AlIr (#221), freestanding 0.64-nm-thick (110)-oriented thin film, d = 3 ML, current parallel to [001], T = 300 K by PBEsol + non-self-consistent spin-orbit coupling on rescaled r2SCAN geometries (remark: not checked against measurements) -> ballistic conductance per width 8.55 G₀/nm, ballistic conductance per cross-sectional area 1.04 ×10¹⁵ S/m², ratio to the bulk's ballistic conductance per area 3.20, ratio to the bulk's conductivity (at the same constant relaxation time) 2.69
moly disilicide (#139), freestanding 1.13-nm-thick (110)-oriented thin film, 5 layers of atoms, upper face decorated with ordered fluorine adatoms (5.6 nm⁻²), J ∥ [1-1-1], T = 300 K by RPBE on rescaled r2SCAN geometries (remark: not checked against measurements) -> ballistic conductance per width (Fermi level shifted by -0.2 eV) 7.44 G₀/nm, ballistic conductance per width (Fermi level shifted by -0.1 eV) 5.34 G₀/nm, ballistic conductance per width (Fermi level shifted by +0.1 eV) 4.01 G₀/nm, ballistic conductance per width (Fermi level shifted by +0.2 eV) 4.89 G₀/nm